First-principles data

Ba2PtSi [No. 38], (010) surface plane, 10.1 Å slab; HSE06 hybrid DFT; workfunction 2.6 eV
FeCoNi3 [No. 107], (100) surface plane, 6.1 Å slab; r2SCAN meta-GGA; workfunction 4.3 eV
Mg2RuIn [P63/mmc], (0001) surface, 8.3 Å film; rMS-RPBEl (remark: doubtful); workfunction 3.2 eV
GaP [R-3m], (0001) surface, 19.1 Å film; WC; workfunction 4.6 eV [experiment: GaP (F-43m): work function 4.8 eV]
SrCu3 [R-3m], (11-20) surface, 6.2 Å film; N12-SX; workfunction 3.2 eV
Zr4Sb2AsP [No. 164], (11-20) surface plane, 9.6 Å slab; r2SCAN meta-GGA; workfunction 4.0 eV
Y3Ni2Si2 [No. 71], (010) surface plane, 10.1 Å slab; HISS; workfunction 3.7 eV
Ag3O4, film, in (010) orientation,, ~9 Å thick; DFT (PBEsol); workfunction 6.1 eV